First-principles data

When F_O in low-density a-InGaZnO₄ (5.24 g/cm³) (charge -1, as a fluoride ion, with two electrons trapped near it, with F bonded to Ga at 1.96 Å, Zn at 2.11 Å, In at 2.47 Å) is calculated with DFT (r2SCAN) (remark: a learned potential made the glass), the largest harmonic vibrational wavenumber with only the defect atoms free to move is 335 cm-1 and the AIM charge q(F) of that atom is -0.80 e.
We ran HSE06 ΔSCF on r2SCAN geometries on a Zn atom (with a share of the trapped electrons; neighbours O at 1.97, 1.98 and 2.02 Å; nearest metal Zn at 2.34 Å; 3.72 Å from the defect) at interstitial H (charge -1; as a hydroxyl; nearest metals Zn at 2.4 Å, Zn at 2.5 Å, Ga at 2.8 Å, Ga at 2.9 Å and Zn at 2.9 Å) in amorphous multicomponent oxide with In, Ga and Zn cations in a mole ratio of 1:3:6 (remark: not checked against measurements; a learned potential made the glass; it may ionize in a larger cell; metals trap two of the electrons, and in HSE06 such forms are almost never as stable as charge +1; without the cell's charged background, about 0.2 eV higher per unit of positive charge) and found that its Zn 2p core-level shift (CLS) from the mean Zn binding energy in the pristine film is -1.30 eV.